- hexagonal BaF2 in P-62m, No. 189: r2SCAN nearest neighbours (Ba–F) 2.57 Å
- tetragonal Fe3V2 in I4/mmm, No. 139: r2SCAN nearest neighbours (Fe–Fe) 2.51 Å, nearest neighbours (V–Fe) 2.52 Å
- tetragonal Cl8In2KTl in I-4, No. 82: r²SCAN+rVV10 nearest neighbours (In–Cl) 2.39 Å, nearest neighbours (K–Cl) 3.18 Å, nearest neighbours (Tl–Cl) 3.21 Å
- YbB6 in Pm-3m: r2SCAN nearest neighbours (B–B) 1.65 Å, nearest neighbours (Yb–B) 3.02 Å
- Rb3La3UTe8 in R-3m: r²SCAN+rVV10 nearest neighbours (U–Te) 3.10 Å, nearest neighbours (La–Te) 3.23 Å, nearest neighbours (Rb–Te) 3.64 Å
- monoclinic MgO4Pu in P2_1/c, No. 14: r²SCAN+U nearest neighbours (Pu–O) 1.90 Å, nearest neighbours (Mg–O) 1.99 Å
- hexagonal BiRb6Sb in P-6m2, No. 187: r²SCAN+rVV10 nearest neighbours (Rb–Bi) 3.67 Å, nearest neighbours (Rb–Sb) 3.67 Å, nearest neighbours (Rb–Rb) 3.69 Å
- trigonal Ag2BiBr8Cs3 in P-3m1, No. 164: r²SCAN+rVV10 nearest neighbours (Ag–Br) 2.49 Å, nearest neighbours (Bi–Br) 2.84 Å, nearest neighbours (Cs–Br) 3.36 Å
- PbAcO2I in P21/m: r²SCAN+rVV10 nearest neighbours (Pb–O) 2.31 Å, nearest neighbours (Ac–O) 2.42 Å, nearest neighbours (Ac–I) 3.50 Å
- orthorhombic AuCaSe3Y in Cmcm, No. 63: r2SCAN nearest neighbours (Au–Se) 2.57 Å, nearest neighbours (Y–Se) 2.89 Å, nearest neighbours (Ca–Se) 3.00 Å
- orthorhombic B2CrZr in Amm2, No. 38: r2SCAN nearest neighbours (B–B) 1.76 Å, nearest neighbours (Cr–B) 2.14 Å, nearest neighbours (Zr–B) 2.45 Å
- tetragonal AlGa2Ge5Ti4 in I-4m2, No. 119: r2SCAN nearest neighbours (Ga–Ge) 2.54 Å, nearest neighbours (Al–Ge) 2.62 Å, nearest neighbours (Ge–Ge) 2.62 Å, nearest neighbours (Ti–Ga) 2.64 Å, nearest neighbours (Ti–Ge) 2.72 Å